Simulation summary

## an O vacancy with added H near the interface of Al2O3 on 4H-SiC(0001), 0.8 Å into the amorphous Al2O3 from interface 1, the Si face, (0001), of 4H-SiC against Al2O3
TASK results
remark: one site in one model; one charge is only metastable; the same calculation in HSE06 missed its lab check
transition level above valence band of 4H-SiC (+1/0): 3.28 eV

## a regular C-C bond with added S near the interface of SiO2 on the polar faces of 4H-SiC (model 4), 1.1 Å into the 4H-SiC from interface 1, the Si face, (0001), of 4H-SiC against SiO2
HSE results
remark: one site in one model; one charge is only metastable; the defect moves or rebonds away from this site; this method missed its lab check
transition level above valence band of 4H-SiC (0/-1): 4.29 eV
transition level above valence band of 4H-SiC (0/-2): 3.92 eV